Relaxed structures from a DFT study of these cases:
- an O vacancy with added 2 F near the interface of SiO2 on Si0.75Ge0.25(001) strained to Si
- an O vacancy near the interface of SiO2 on Si0.75Ge0.25(001) strained to Si

They can include metastable forms and reference structures, such as a clean host or a free molecule. Learned potentials proposed many of the starting structures, and made any amorphous part.

A periodic cell (F2Ge20H6O68Si113, charge +1, net moment 1 μB), relaxed in r2SCAN:
209
Lattice="10.8886 0 0 0 10.8886 0 0.5327 0.1803 30.2467" pbc="T T T"
O 2.805 8.209 0.15
O 8.317 2.722 0.237
Si 4.389 4.127 0.627
Si 1.649 7.113 0.589
Si 3.926 9.332 0.621
Si 1.272 1.289 0.701
Si 7.438 7.391 0.744
Si 9.13 9.116 0.732
Si 7.239 1.58 0.751
Si 9.436 3.79 0.82
Si 2.801 5.427 1.841
Si 8.309 5.536 1.947
Si 5.569 8.214 1.931
Si 2.817 0.052 1.96
Si 5.669 2.781 2.042
Si 0.082 8.215 1.953
Si 8.278 10.862 2.083
Si 10.923 2.618 2.166
Si 4.19 6.789 3.25
Si 4.2 1.416 3.313
Si 1.483 4.083 3.306
Si 1.456 9.569 3.329
Si 6.986 4.167 3.382
Si 9.682 6.818 3.358
Si 6.836 9.564 3.395
Si 9.597 1.291 3.508
Si 2.853 8.186 4.64
Si 2.854 2.769 4.694
Ge 0.117 5.421 4.744
Ge 5.518 5.459 4.732
Si 8.279 8.197 4.693
Ge 5.489 0.032 4.776
Si 8.293 2.77 4.766
Ge 0.109 10.834 4.827
Ge 1.498 1.409 6.143
Si 4.164 4.088 6.134
Ge 1.51 6.848 6.109
Ge 6.927 6.856 6.134
Si 4.135 9.513 6.13
Ge 6.908 1.424 6.159
Si 9.639 4.075 6.169
Si 9.591 9.489 6.17
Si 10.989 2.741 7.548
Si 5.514 2.767 7.527
Si 8.279 5.444 7.515
Si 2.84 5.456 7.513
Si 5.523 8.207 7.518
Si 10.979 8.164 7.513
Si 2.822 10.882 7.524
Si 8.272 10.895 7.521
Si 4.16 1.393 8.863
Si 9.605 1.379 8.897
Si 1.485 4.093 8.881
Si 6.903 4.097 8.876
Si 4.176 6.829 8.882
Si 9.626 6.813 8.874
Si 1.454 9.515 8.874
Si 6.901 9.553 8.881
Si 8.267 8.178 10.218
Si 8.238 2.748 10.255
Si 2.856 2.763 10.252
Ge 5.532 5.448 10.282
Ge 10.978 5.43 10.267
Si 2.828 8.185 10.252
Ge 5.513 10.928 10.259
Ge 10.963 10.864 10.27
Ge 1.499 1.389 11.638
Si 9.572 4.085 11.639
Si 4.167 9.541 11.634
Si 9.568 9.496 11.641
Ge 6.852 1.442 11.722
Si 4.186 4.075 11.701
Ge 1.499 6.802 11.689
Ge 6.927 6.849 11.686
Si 10.933 2.724 12.95
Si 10.922 8.14 13.003
Si 5.531 8.245 13.026
Si 8.187 10.838 12.994
Si 2.864 10.892 13.033
Si 2.879 5.414 13.099
Si 8.265 5.429 13.069
Si 5.489 2.806 13.204
Si 9.552 1.333 14.244
Si 1.417 4.016 14.325
Si 1.44 9.496 14.269
Si 9.601 6.8 14.427
Si 4.226 6.9 14.409
Si 4.179 1.31 14.53
Si 6.874 9.547 14.465
Si 6.933 4.176 14.561
Si 10.972 10.879 15.514
Si 2.781 8.223 15.691
Si 2.52 2.475 15.751
Si 8.336 2.672 15.75
Ge 11.021 5.416 15.753
Si 8.368 8.275 15.774
Ge 5.849 5.938 15.912
Ge 5.6 10.932 15.997
F 3.832 3.884 16.062
O 1.124 1.196 16.165
Si 10.008 3.705 17.022
Si 1.706 6.642 16.989
Si 3.954 9.608 17.135
Si 9.594 9.772 17.053
Si 7.405 1.127 17.261
Si 4.584 4.657 17.326
O 2.279 2.732 17.415
Si 0.749 2.148 17.539
Ge 7.073 7.311 17.553
O 8.488 10.844 17.612
H 3.018 10.536 17.839
O 5.474 3.498 17.969
H 9.617 4.106 18.377
O 10.165 8.966 18.357
F 3.571 5.108 18.453
O 1.175 7.141 18.454
Si 5.387 8.607 18.639
O 11.214 1.17 18.738
O 7.223 1.867 18.717
Si 6.576 3.283 19.145
O 7.627 4.516 19.204
O 9.649 6.463 19.24
Si 10.728 7.682 19.184
Si 8.071 6.078 19.435
O 5.962 9.92 19.452
O 4.84 7.554 19.778
Si 10.953 1.261 20.354
O 5.819 3.202 20.542
O 9.376 1.224 20.741
O 11.138 8.185 20.659
O 0.717 2.664 20.779
O 4.682 0.854 20.981
O 7.777 6.393 21.003
Si 5.668 10.467 20.957
O 0.752 10.823 20.981
O 3.272 3.031 21.2
Si 4.726 2.408 21.435
Si 4.599 7.714 21.385
O 1.603 5.029 21.587
Si 10.98 9.479 21.62
O 7.07 10.944 21.573
Si 1.79 3.411 21.736
O 3.07 7.312 21.707
Si 8.63 0.279 21.849
O 4.952 9.255 21.768
O 9.388 9.737 21.815
O 5.546 6.725 22.227
Si 7.042 6.161 22.441
Si 2.347 6.119 22.533
O 7.016 4.593 22.865
O 5.236 2.584 22.956
O 0.796 9.213 23.033
O 1.486 2.858 23.217
O 8.779 0.964 23.292
O 3.477 5.275 23.325
O 1.35 6.735 23.633
O 7.728 7.014 23.625
Si 6.224 3.538 23.823
H 1.911 3.248 23.989
Si 0.682 8.095 24.196
O 10.041 7.772 24.51
Si 8.097 1.219 24.732
O 7.219 2.578 24.652
O 5.343 4.39 24.879
Si 3.916 5.139 24.869
Si 8.603 7.253 24.967
O 7.181 10.817 25.133
O 2.741 4.217 25.512
O 1.396 8.635 25.518
O 4.032 6.591 25.553
O 9.31 1.448 25.769
O 8.725 5.837 25.758
O 7.977 8.402 25.927
O 5.447 8.834 25.925
Si 6.881 9.578 26.148
H 2.835 10.633 26.106
O 0.749 2.711 26.36
Si 4.547 7.679 26.643
Si 2.16 9.464 26.678
Si 2.023 3.592 26.822
Si 10.157 2.256 26.875
O 9.36 3.631 27.221
Si 8.965 5.207 27.233
O 3.268 8.43 27.296
O 3.1 2.646 27.56
O 5.273 4.178 27.644
O 6.907 10.213 27.642
O 5.409 6.854 27.748
O 1.612 4.814 27.785
O 1.092 9.97 27.786
O 10.168 6.058 27.936
O 5.352 1.473 27.963
O 10.368 1.219 28.108
O 7.595 5.366 28.067
Si 4.549 2.846 28.242
Si 6.012 5.464 28.326
Si 6.136 0.261 28.712
Si 0.575 5.554 28.777
Si 11.02 10.785 28.801
O 9.899 9.77 29.401
O 1.38 6.754 29.5
O 5.087 10.222 29.53
H 7.682 7.344 29.556
O 7.206 0.961 29.693
O 4.395 3.142 29.83
O 10.921 4.472 29.841
O 5.745 5.388 29.932
H 2.32 2.412 29.954
O 0.95 0.343 30.118

A periodic cell (F2Ge20H6O68Si113, charge +2), relaxed in r2SCAN:
209
Lattice="10.8886 0 0 0 10.8886 0 0.5327 0.1803 30.2467" pbc="T T T"
O 2.816 8.203 0.148
O 8.329 2.719 0.239
Si 4.401 4.124 0.628
Si 1.658 7.109 0.584
Si 3.937 9.325 0.616
Si 1.283 1.282 0.701
Si 7.45 7.383 0.74
Si 9.139 9.109 0.729
Si 7.251 1.577 0.751
Si 9.448 3.785 0.818
Si 2.81 5.423 1.836
Si 8.321 5.53 1.946
Si 5.58 8.206 1.925
Si 2.829 0.045 1.957
Si 5.682 2.777 2.043
Si 0.092 8.211 1.95
Si 8.289 10.855 2.08
Si 0.047 2.614 2.164
Si 4.202 6.782 3.243
Si 4.213 1.408 3.308
Si 1.496 4.077 3.302
Si 1.468 9.561 3.325
Si 6.999 4.16 3.38
Si 9.696 6.812 3.355
Si 6.848 9.555 3.388
Si 9.61 1.283 3.502
Si 2.866 8.177 4.634
Si 2.867 2.76 4.688
Ge 0.131 5.413 4.739
Ge 5.529 5.451 4.726
Si 8.291 8.191 4.687
Si 8.307 2.762 4.76
Ge 0.119 10.825 4.822
Ge 5.501 10.911 4.769
Ge 1.511 1.399 6.135
Ge 6.922 1.413 6.15
Si 4.178 4.077 6.127
Ge 1.527 6.835 6.103
Ge 6.939 6.846 6.126
Si 4.148 9.502 6.121
Si 9.654 4.065 6.162
Si 9.602 9.48 6.164
Si 11.002 2.729 7.541
Si 5.529 2.755 7.517
Si 2.855 5.44 7.509
Si 8.292 5.434 7.504
Si 5.535 8.195 7.51
Si 10.993 8.152 7.501
Si 2.834 10.87 7.512
Si 8.281 10.886 7.516
Si 4.174 1.379 8.848
Si 9.616 1.371 8.89
Si 1.499 4.075 8.877
Si 6.921 4.085 8.864
Si 4.194 6.814 8.874
Si 9.642 6.801 8.861
Si 1.466 9.502 8.861
Si 6.912 9.54 8.874
Si 2.87 2.739 10.243
Si 2.837 8.168 10.236
Si 8.286 8.167 10.203
Ge 5.518 10.915 10.249
Si 8.254 2.743 10.251
Ge 5.554 5.433 10.273
Ge 10.991 5.417 10.257
Ge 10.973 10.848 10.255
Ge 1.51 1.36 11.629
Si 9.593 4.08 11.639
Si 4.168 9.522 11.619
Si 9.581 9.483 11.631
Ge 6.862 1.43 11.704
Si 4.201 4.058 11.679
Ge 1.51 6.792 11.681
Ge 6.957 6.835 11.673
Si 10.957 2.71 12.939
Si 10.931 8.124 13.002
Si 5.554 8.235 12.993
Si 2.85 10.847 13.032
Si 8.199 10.828 12.973
Si 2.896 5.398 13.077
Si 8.301 5.436 13.079
Si 5.49 2.785 13.181
Si 9.576 1.314 14.219
Si 1.455 3.995 14.318
Si 1.42 9.462 14.308
Si 4.268 6.868 14.368
Si 6.885 9.532 14.434
Si 4.163 1.281 14.488
Si 6.953 4.154 14.521
Si 9.626 6.824 14.467
Si 10.95 10.872 15.552
Si 2.497 2.408 15.734
Si 8.356 2.663 15.698
Si 2.856 8.204 15.675
Ge 11.025 5.352 15.764
Si 8.369 8.319 15.806
Ge 5.929 5.95 15.867
Ge 5.588 10.909 15.929
F 4.01 3.731 16.072
O 1.12 1.202 16.173
Si 1.618 6.72 16.961
Si 9.979 3.674 17.053
Si 3.959 9.629 17.131
Si 9.515 9.868 17.119
Si 7.307 1.191 17.171
Si 4.501 4.794 17.213
O 2.278 2.759 17.389
Si 0.757 2.153 17.564
Ge 7.059 7.349 17.572
F 3.043 5.514 17.661
O 8.41 10.961 17.669
H 2.98 10.553 17.775
H 9.545 4.09 18.39
O 1.117 7.224 18.4
O 10.081 9.032 18.411
O 6.839 2.08 18.457
O 5.022 4.002 18.475
Si 5.359 8.632 18.658
O 0.364 1.158 18.753
Si 6.382 3.433 19.207
O 7.538 4.569 19.184
O 9.628 6.485 19.218
Si 10.67 7.734 19.2
Si 8.047 6.107 19.456
O 5.917 9.94 19.474
O 4.788 7.556 19.76
Si 10.984 1.252 20.375
O 9.398 1.218 20.733
O 5.925 3.095 20.685
O 11.133 8.195 20.663
O 0.764 2.652 20.784
O 7.813 6.382 21.035
Si 5.671 10.447 21.008
O 0.78 10.815 21.002
O 4.669 0.815 21.101
O 3.323 3.033 21.222
Si 4.594 7.681 21.389
Si 4.749 2.373 21.54
O 1.632 5.011 21.593
O 7.097 10.924 21.556
O 3.065 7.298 21.719
Si 11.002 9.48 21.656
Si 1.832 3.395 21.756
O 4.996 9.201 21.796
Si 8.646 0.292 21.863
O 9.416 9.754 21.858
O 5.542 6.65 22.168
Si 7.042 6.134 22.462
Si 2.355 6.101 22.558
O 7.032 4.57 22.892
O 5.219 2.576 23.065
O 0.835 9.188 23.05
O 1.523 2.833 23.229
O 8.765 1.01 23.288
O 3.493 5.267 23.345
O 1.345 6.706 23.648
O 7.672 7.017 23.649
Si 6.239 3.543 23.887
H 1.939 3.216 24.01
Si 0.673 8.065 24.211
O 10.015 7.758 24.448
O 7.236 2.589 24.714
Si 8.11 1.224 24.752
O 5.373 4.435 24.917
Si 3.926 5.148 24.897
Si 8.592 7.249 24.969
O 7.201 10.812 25.127
O 2.762 4.206 25.525
O 4.017 6.609 25.56
O 1.349 8.582 25.559
O 9.338 1.431 25.773
O 8.734 5.834 25.753
O 7.996 8.404 25.937
O 5.464 8.833 25.927
H 2.79 10.609 26.037
Si 6.895 9.578 26.151
O 0.759 2.711 26.365
Si 4.55 7.69 26.651
Si 2.143 9.455 26.671
Si 2.033 3.587 26.834
Si 10.169 2.254 26.883
O 9.362 3.626 27.216
Si 8.968 5.203 27.231
O 3.275 8.453 27.295
O 3.103 2.637 27.577
O 6.922 10.218 27.641
O 5.268 4.178 27.651
O 1.622 4.816 27.787
O 5.405 6.855 27.753
O 1.101 9.985 27.789
O 10.171 6.053 27.935
O 5.361 1.472 27.965
O 10.374 1.227 28.124
O 7.594 5.367 28.057
Si 4.555 2.842 28.25
Si 6.013 5.464 28.327
Si 6.146 0.261 28.713
Si 0.581 5.554 28.775
Si 11.024 10.787 28.807
O 9.905 9.766 29.4
O 1.383 6.756 29.498
O 5.101 10.216 29.528
H 7.696 7.332 29.553
O 7.215 0.96 29.696
O 4.407 3.134 29.84
O 10.932 4.471 29.842
O 5.756 5.386 29.935
H 2.331 2.402 29.951
O 0.951 0.335 30.131

A periodic cell (F2Ge20H6O68Si113), relaxed in r2SCAN:
209
Lattice="10.8886 0 0 0 10.8886 0 0.5327 0.1803 30.2467" pbc="T T T"
O 2.814 8.192 0.139
O 8.322 2.703 0.23
Si 4.399 4.115 0.625
Si 1.658 7.098 0.588
Si 3.938 9.313 0.608
Si 1.281 1.271 0.698
Si 7.244 1.56 0.747
Si 7.45 7.372 0.744
Si 9.14 9.102 0.728
Si 9.44 3.77 0.817
Si 2.805 5.407 1.837
Si 8.314 5.513 1.95
Si 5.574 8.192 1.926
Si 2.823 0.028 1.956
Si 5.673 2.761 2.039
Si 0.089 8.196 1.953
Si 8.281 10.842 2.081
Si 10.923 2.592 2.163
Si 4.194 6.767 3.249
Si 4.205 1.392 3.311
Si 1.486 4.058 3.301
Si 1.462 9.544 3.333
Si 6.988 4.142 3.387
Si 9.689 6.796 3.36
Si 6.839 9.541 3.392
Si 9.599 1.267 3.509
Si 2.854 8.156 4.646
Si 2.854 2.743 4.691
Ge 0.121 5.393 4.745
Ge 5.515 5.433 4.737
Si 8.28 8.173 4.693
Si 8.292 2.741 4.772
Ge 0.108 10.807 4.831
Ge 5.491 10.894 4.776
Ge 1.5 1.384 6.141
Si 4.159 4.058 6.14
Ge 1.514 6.812 6.119
Ge 6.927 6.83 6.134
Si 4.137 9.484 6.132
Ge 6.907 1.392 6.167
Si 9.641 4.046 6.171
Si 9.588 9.46 6.176
Si 5.508 2.733 7.532
Si 2.835 5.415 7.535
Si 8.276 5.414 7.513
Si 10.973 8.127 7.515
Si 5.522 8.175 7.524
Si 2.819 10.855 7.521
Si 8.264 10.861 7.536
Si 10.99 2.709 7.552
Si 9.607 1.349 8.901
Si 4.154 1.357 8.87
Si 1.473 4.049 8.909
Si 6.899 4.068 8.873
Si 4.182 6.793 8.892
Si 9.621 6.775 8.88
Si 1.448 9.486 8.864
Si 6.891 9.516 8.902
Si 8.261 8.133 10.233
Si 2.819 8.158 10.239
Si 2.85 2.711 10.277
Si 8.237 2.724 10.251
Ge 5.538 5.409 10.297
Ge 10.953 5.389 10.291
Ge 10.958 10.822 10.27
Ge 5.494 10.892 10.279
Si 9.566 9.454 11.648
Ge 1.493 1.319 11.661
Ge 6.856 1.42 11.71
Si 4.184 4.038 11.71
Si 9.537 4.051 11.678
Ge 1.493 6.78 11.673
Ge 6.94 6.798 11.718
Si 4.139 9.496 11.651
Si 10.914 2.664 12.943
Si 10.917 8.091 13.012
Si 5.513 8.191 13.019
Si 8.181 10.808 12.977
Si 2.874 5.409 13.076
Si 2.817 10.799 13.089
Si 5.508 2.772 13.203
Si 8.243 5.387 13.165
Si 9.549 1.279 14.246
Si 1.383 4.009 14.26
Si 4.236 6.855 14.428
Si 1.4 9.384 14.364
Si 6.852 9.511 14.421
Si 4.175 1.264 14.48
Si 9.635 6.77 14.484
Si 6.859 4.16 14.665
Si 2.785 2.745 15.644
Si 10.924 10.814 15.567
Si 8.332 2.631 15.728
Si 8.331 8.264 15.748
F 3.925 3.927 15.766
Ge 11.084 5.373 15.795
Si 2.765 8.076 15.768
Ge 5.571 10.879 15.944
Ge 5.674 5.868 16.097
O 1.1 1.022 16.219
Si 10.025 3.632 16.995
Si 1.922 6.333 17.146
Si 3.932 9.57 17.127
Si 9.498 9.763 17.066
Si 7.325 1.119 17.204
O 2.337 2.778 17.263
Si 0.834 2.11 17.419
Ge 7.03 7.353 17.512
Si 4.081 5.081 17.733
O 8.415 10.858 17.678
H 2.993 10.517 17.796
O 4.97 3.71 18.084
O 10.156 8.886 18.289
H 9.607 3.993 18.361
O 6.885 1.986 18.518
O 1.18 6.99 18.476
Si 5.441 8.715 18.648
O 0.457 1.286 18.754
Si 6.27 3.407 19.008
O 7.422 4.571 18.989
Si 10.716 7.595 19.119
O 9.605 6.399 19.173
F 3.88 5.549 19.264
Si 8.001 6.072 19.33
O 5.961 10.065 19.439
O 5.003 7.7 19.853
Si 10.98 1.321 20.334
O 5.798 3.265 20.536
O 11.09 8.167 20.592
O 9.385 1.285 20.678
O 0.69 2.711 20.873
O 7.75 6.317 20.927
Si 5.661 10.582 20.95
O 0.715 10.833 20.937
O 4.631 0.929 20.984
O 3.246 3.097 21.229
Si 4.707 2.483 21.427
Si 4.697 7.818 21.437
Si 10.914 9.478 21.524
O 7.053 0.222 21.553
O 1.621 5.109 21.612
O 3.166 7.377 21.727
O 9.319 9.765 21.686
Si 8.631 0.344 21.779
Si 1.777 3.485 21.779
O 5.006 9.371 21.816
O 5.645 6.856 22.318
Si 7.11 6.183 22.411
Si 2.417 6.185 22.528
O 7.027 4.632 22.883
O 5.228 2.633 22.951
O 0.683 9.22 22.963
O 8.836 0.953 23.258
O 1.486 2.969 23.277
O 3.53 5.309 23.322
O 7.94 7.007 23.535
O 1.442 6.817 23.644
Si 6.24 3.557 23.813
H 1.942 3.364 24.028
Si 0.737 8.166 24.178
O 7.246 2.573 24.605
Si 8.13 1.218 24.684
O 10.161 7.773 24.68
O 5.37 4.388 24.9
Si 3.949 5.15 24.867
Si 8.678 7.249 24.955
O 7.21 10.819 25.102
O 1.537 8.83 25.394
O 2.762 4.237 25.512
O 4.059 6.595 25.564
O 9.332 1.452 25.737
O 8.727 5.83 25.752
O 7.973 8.39 25.873
O 5.454 8.848 25.926
Si 6.899 9.581 26.115
H 2.948 10.73 26.268
O 0.766 2.714 26.358
Si 4.563 7.687 26.648
Si 2.219 9.527 26.68
Si 2.041 3.596 26.813
Si 10.17 2.251 26.855
O 9.367 3.622 27.209
Si 8.972 5.199 27.223
O 3.273 8.43 27.291
O 3.118 2.645 27.548
O 5.286 4.177 27.645
O 6.931 10.215 27.614
O 1.626 4.808 27.788
O 5.423 6.861 27.758
O 1.081 9.951 27.756
O 10.178 6.045 27.929
O 5.365 1.465 27.958
O 10.37 1.206 28.085
O 7.606 5.36 28.064
Si 4.565 2.841 28.235
Si 6.023 5.464 28.327
Si 6.151 0.246 28.696
Si 0.58 5.54 28.776
Si 11.025 10.774 28.78
O 9.909 9.764 29.397
O 1.381 6.742 29.501
O 5.106 10.197 29.512
H 7.697 7.326 29.555
O 7.217 0.942 29.684
O 4.409 3.132 29.823
O 10.923 4.457 29.836
O 5.756 5.379 29.932
H 2.341 2.409 29.97
O 0.973 0.336 30.083

A periodic cell (F2Ge20H6O68Si113), relaxed in r2SCAN:
209
Lattice="10.8886 0 0 0 10.8886 0 0.5327 0.1803 30.2467" pbc="T T T"
O 8.334 2.709 0.246
O 2.822 8.197 0.155
Si 4.41 4.11 0.631
Si 1.666 7.099 0.595
Si 3.94 9.321 0.634
Si 1.289 1.28 0.707
Si 9.15 9.104 0.744
Si 7.256 1.565 0.761
Si 9.45 3.779 0.832
Si 7.457 7.381 0.755
Si 2.822 5.414 1.845
Si 5.587 8.206 1.943
Si 2.831 0.043 1.972
Si 8.326 5.526 1.96
Si 0.102 8.203 1.962
Si 5.687 2.768 2.051
Si 8.299 10.851 2.094
Si 0.054 2.609 2.175
Si 4.22 1.406 3.326
Si 1.508 4.073 3.317
Si 4.21 6.778 3.259
Si 1.473 9.556 3.34
Si 7.004 4.154 3.392
Si 9.703 6.807 3.37
Si 6.858 9.554 3.408
Si 9.619 1.281 3.518
Si 2.883 2.764 4.711
Ge 5.541 5.449 4.742
Si 2.874 8.178 4.651
Si 8.303 8.189 4.709
Si 8.316 2.761 4.777
Ge 0.142 5.415 4.755
Ge 0.131 10.823 4.84
Ge 5.514 10.915 4.789
Ge 1.534 6.843 6.124
Ge 6.949 6.843 6.145
Si 4.157 9.507 6.139
Ge 1.525 1.4 6.151
Ge 6.935 1.417 6.175
Si 4.198 4.083 6.157
Si 9.665 4.066 6.177
Si 9.616 9.48 6.188
Si 8.307 5.434 7.524
Si 2.868 5.456 7.529
Si 5.547 8.2 7.524
Si 11.009 8.161 7.537
Si 2.851 10.881 7.536
Si 8.299 10.89 7.539
Si 11.018 2.732 7.554
Si 5.556 2.763 7.556
Si 4.192 1.387 8.881
Si 9.64 1.374 8.911
Si 1.517 4.081 8.885
Si 6.956 4.09 8.911
Si 4.198 6.838 8.899
Si 9.652 6.798 8.886
Si 1.483 9.526 8.895
Si 6.921 9.544 8.888
Si 8.29 8.172 10.22
Si 8.306 2.739 10.3
Si 2.886 2.761 10.267
Ge 5.557 5.447 10.281
Ge 11.005 5.405 10.27
Si 2.859 8.21 10.278
Ge 5.54 10.916 10.275
Ge 11 10.879 10.3
Si 9.59 9.493 11.639
Ge 1.541 1.403 11.68
Ge 6.893 1.42 11.728
Si 4.223 4.076 11.706
Si 9.67 4.053 11.706
Ge 1.517 6.797 11.666
Ge 6.945 6.846 11.683
Si 4.185 9.572 11.689
Si 8.282 5.402 13.035
Si 10.935 8.12 12.978
Si 5.56 8.248 13.039
Si 8.233 10.831 13.014
Si 11.065 2.736 13.088
Si 2.916 5.449 13.075
Si 2.896 10.95 13.11
Si 5.53 2.788 13.189
Si 1.437 9.49 14.232
Si 9.611 1.307 14.28
Si 9.572 6.791 14.378
Si 4.245 6.898 14.408
Si 1.593 4.092 14.455
Si 6.965 4.146 14.525
Si 6.884 9.549 14.479
Si 4.184 1.438 14.616
Si 10.938 10.751 15.557
Si 8.349 2.642 15.741
Ge 10.964 5.433 15.703
Si 2.795 8.265 15.654
Si 8.273 8.152 15.775
Ge 5.729 5.746 15.884
Si 3.047 3.001 16.049
Ge 5.604 10.959 15.987
O 1.085 0.879 16.325
Si 1.566 6.756 16.926
Si 10.077 3.635 16.952
Si 9.506 9.635 17.021
Si 3.981 9.613 17.129
Si 4.604 4.267 17.238
F 2.684 5.651 17.249
Si 7.421 1.093 17.262
Si 0.784 2.007 17.45
O 2.283 2.64 17.508
Ge 6.981 7.123 17.521
O 8.443 10.752 17.533
O 5.845 3.288 17.685
H 3.065 10.51 17.89
H 9.722 4.048 18.317
O 1.107 7.228 18.405
O 10.023 8.929 18.407
Si 5.385 8.529 18.614
F 4.216 4.761 18.717
O 11.13 1.222 18.757
O 7.365 1.734 18.783
Si 6.68 3.172 19.074
O 9.64 6.403 19.247
Si 10.66 7.666 19.193
O 7.728 4.397 19.268
Si 8.068 5.985 19.417
O 6.005 9.817 19.45
O 4.767 7.529 19.763
Si 10.909 1.254 20.356
O 5.766 3.134 20.385
O 11.108 8.145 20.666
O 9.341 1.198 20.78
O 4.679 0.796 20.908
O 0.669 2.631 20.86
Si 5.666 10.409 20.927
O 7.743 6.374 20.971
O 0.714 10.797 20.959
O 3.25 2.969 21.181
Si 4.72 2.359 21.335
Si 4.563 7.685 21.366
O 1.595 4.987 21.6
Si 10.96 9.454 21.606
O 7.043 10.894 21.6
O 3.037 7.292 21.719
Si 1.788 3.366 21.753
O 4.926 9.222 21.757
O 9.366 9.69 21.821
Si 8.605 0.231 21.858
O 5.518 6.7 22.213
Si 7.016 6.138 22.405
Si 2.324 6.09 22.532
O 7.004 4.568 22.825
O 5.265 2.545 22.851
O 0.791 9.194 23.019
O 8.777 0.889 23.315
O 1.533 2.837 23.256
O 3.461 5.257 23.327
O 1.325 6.705 23.637
O 7.701 6.975 23.61
Si 6.214 3.493 23.758
H 1.977 3.249 24.005
Si 0.661 8.075 24.176
O 10.013 7.768 24.48
O 7.207 2.547 24.607
Si 8.086 1.194 24.732
O 5.327 4.317 24.836
Si 3.923 5.106 24.857
Si 8.584 7.23 24.941
O 7.164 10.807 25.165
O 2.746 4.205 25.526
O 1.361 8.608 25.513
O 4.073 6.552 25.551
O 8.737 5.824 25.749
O 9.293 1.449 25.775
O 7.955 8.371 25.914
O 5.433 8.825 25.951
H 2.836 10.586 26.086
Si 6.874 9.555 26.161
O 0.755 2.693 26.377
Si 4.543 7.65 26.647
Si 2.145 9.428 26.663
Si 2.032 3.572 26.831
Si 10.155 2.245 26.878
O 9.368 3.625 27.227
Si 8.978 5.203 27.226
O 3.242 8.381 27.281
O 3.118 2.629 27.564
O 5.295 4.161 27.64
O 6.919 10.178 27.662
O 1.626 4.793 27.8
O 5.403 6.839 27.765
O 1.094 9.958 27.778
O 10.186 6.048 27.93
O 5.373 1.455 27.964
O 10.363 1.201 28.108
O 7.608 5.372 28.059
Si 4.57 2.83 28.24
Si 6.025 5.451 28.328
Si 6.152 0.243 28.722
Si 0.586 5.542 28.782
Si 11.03 10.774 28.799
O 9.917 9.759 29.412
O 1.393 6.742 29.505
O 5.096 10.215 29.542
H 7.702 7.334 29.567
O 7.223 0.948 29.699
O 4.419 3.127 29.828
O 10.925 4.466 29.846
O 5.77 5.367 29.934
H 2.345 2.41 29.969
O 0.974 0.342 30.104
